MoReTe4 (P-6m2), at 3 gigapascals / rVV10 / spin polarisation near the Fermi level: 29.89 % / largest spin moment on one atom: 0.452 μB
Ti3VSi8 (C222) / PBEsol / density of states within about 0.4 eV of the Fermi level: 0.319 states/eV per atom